Simulation summary

formula & system & functional & remark & result \\
\hline
SiOCH, modeled as methylated amorphous SiO2 with 2.8 Si-CH3 and 1.4 OH per nm² & reaction [C4H12NSi]* + Ru(acac)2(CO)2 → [C4H12NSi]Ru(acac)2(CO)* + CO (Ru(acac)2(CO)2 = bis(acetylacetonato)dicarbonylruthenium) at a full inhibitor layer of bis(dimethylamino)dimethylsilane (bound by SiMe2(NMe2)2 + H* → SiC4H12N* + C2H7N; 0.7 per nm²), 1.45 nm² periodic slab, gas held at 10 Pa & transition-state theory on optB88-vdW//r2SCAN+rVV10 & not checked against measurements; one patch of a glass that a learned potential made; the slab may have a lower form; with estimated vibrations & log10 of the site-normalised net rate (s⁻¹) at 150 °C, parallel reactions not considered -17.0; log10 of the site-normalised net rate (s⁻¹) at 250 °C, parallel reactions not considered -14.4; log10 of the site-normalised net rate (s⁻¹) at 350 °C, parallel reactions not considered -12.6 \\
amorphous HfO2 film surface with an areal OH density of 6.7/nm² & reaction O-[C5H13O2Si]* + Hf(NMe2)4 → O-Hf(NMe2)3* + [C5H13O2Si]NMe2* (Hf(NMe2)4 = tetrakis(dimethylamido)hafnium) at a full inhibitor layer of trimethoxy(propyl)silane (bound by Si(nPr)(OMe)3 + H* → SiC5H13O2* + CH4O; 2.5 per nm²), 1.19 nm² periodic slab, gas held at 10 Pa & transition-state theory on HSE06-D3(BJ)//r2SCAN+rVV10 & not checked against measurements; from a constrained structure, not a true saddle; one patch of a glass that a learned potential made; the final products' energy is unknown; with estimated vibrations & log10 of the site-normalised net rate (s⁻¹) at 150 °C, parallel reactions not considered -45.3; log10 of the site-normalised net rate (s⁻¹) at 250 °C, parallel reactions not considered -38.1; log10 of the site-normalised net rate (s⁻¹) at 350 °C, parallel reactions not considered -33.2 \\
a-Si3N4 slab terminated by NH2 (4.3 nm⁻²) and NH (4.3 nm⁻²) & reaction [C2H4S2]H* + MoCl5 → [C2H4S2]MoCl4* + HCl at a full inhibitor layer of 1,2-ethanedithiol (bound by ethanedithiol + NH2* → C2H5S2* + NH3; 3.4 per nm²), 1.16 nm² periodic slab, gas held at 10 Pa & transition-state theory on HSE06-D3(BJ)//r2SCAN+rVV10 & not checked against measurements; its edge-sharing tetrahedra may be unusually reactive; one patch of a glass that a learned potential made; the reference layer relaxed to a lower form; the slab has a lower form; with estimated vibrations & log10 of the site-normalised net rate (s⁻¹) at 250 °C, parallel reactions not considered 2.9; log10 of the site-normalised net rate (s⁻¹) at 400 °C, parallel reactions not considered 2.1; log10 of the site-normalised net rate (s⁻¹) at 550 °C, parallel reactions not considered 1.6 \\
TiN (100), bare & reaction [C2H2N3]* + MoO2Cl2 → Cl* + [C2H2N3]MoO2Cl* at a full inhibitor layer of 1,2,4-triazole (bound by triazole → C2H2N3* + ½ H2; 5.6 per nm²), 1.78 nm² periodic slab, gas held at 10 Pa & transition-state theory on r2SCAN+rVV10 & not checked against measurements; from a constrained structure, not a true saddle; the final products' energy is unknown; with estimated vibrations & log10 of the site-normalised net rate (s⁻¹) at 250 °C, parallel reactions not considered -36.5; log10 of the site-normalised net rate (s⁻¹) at 400 °C, parallel reactions not considered -28.9; log10 of the site-normalised net rate (s⁻¹) at 550 °C, parallel reactions not considered -23.9 \\